Calculated properties

Task: estimate the r2SCAN+rVV10 with HSE06 band edges result for a film of hexagonal BeO(11$\bar{2}$0) on tetragonal GeO$_2$(100), fit 2.
Answer: valence band lineup (film measured from the substrate) 1.01 eV and conduction band lineup (film measured from the substrate) 6.86 eV

Task: estimate the r2SCAN+rVV10 result for monoclinic Ta$_2$O$_5$(110) with a triclinic CaGe$_2$O$_5$(100) overlayer.
Answer: work per unit area to separate the interface into two free surfaces 1.93 J m-2, minimum distance across the interface d$_{min}$ 2.09 Å and interface dipole Δ -2.82 eV

Task: estimate the r2SCAN+rVV10 with HSE06 band edges result for Co(0001) deposited on SnO$_2$(101) (rutile type).
Answer: n-type Schottky barrier height -0.0473 eV

Q: What does r2SCAN+rVV10 give for rhombohedral B(10$\bar{1}$1) with a hexagonal BN(0001) overlayer?
A: The minimum distance across the interface d$_{min}$ is 1.72 Å and the interface dipole Δ is -1.13 eV.

Task: estimate the r2SCAN+rVV10 with HSE06 band edges result for monolayer phosphorene supported on Y(0001) (remark: the sheet didn't stay whole; this method failed a lab check: a barrier's change between two contacts, against spectra).
Answer: n-type Schottky barrier height 0.744 eV and p-type Schottky barrier height 0.773 eV

Q: What does r2SCAN+rVV10 give for bilayer GaTe?
A: The interlayer normal stiffness is 29.1 GPa/nm, the interfacial shear stiffness is 15.5 GPa/nm and the interlayer distance between facing atomic planes is 2.24 Å.

Task: estimate the r2SCAN+rVV10 result for hexagonal SrIn$_2$P$_2$(10$\bar{1}$0) with a cubic CdS(110) overlayer.
Answer: work per unit area to separate the interface into two free surfaces 0.726 J m-2, minimum distance across the interface d$_{min}$ 2.52 Å and interface dipole Δ 1.13 eV

Q: What does HSE06 with r2SCAN's spin-orbit shift give for the 2D heterostructure PtS$_2$/TiNBr?
A: The computed E$_g$(bottom layer) is 1.60 eV and the computed E$_g$(top layer) is 2.62 eV.

Task: estimate the r2SCAN+rVV10 result for Pnma BaI2(001) on Fd-3m Si(111), fit 2.
Answer: minimum distance across the interface d$_{min}$ 2.62 Å

Q: What does r2SCAN+rVV10 with HSE06 band edges give for W(110) deposited on Sc$_2$O$_3$(110) (bixbyite type)?
A: The n-type Schottky barrier height is 1.70 eV.

Q: What does DFT (r2SCAN) give for GaW on top of a-HfO$_2$ (remark: a learned potential made the glass)?
A: The vacuum WF of the gate electrode with the dielectric removed is 4.51 eV and the unrelaxed work of separation is 0.867 J m-2.

Q: What does r2SCAN+rVV10 give for P213 RhSi(110) on Pbcn Mo2C(010)?
A: The work per unit area to separate the interface into two free surfaces is 3.68 J m-2 and the minimum distance across the interface d$_{min}$ is 1.89 Å.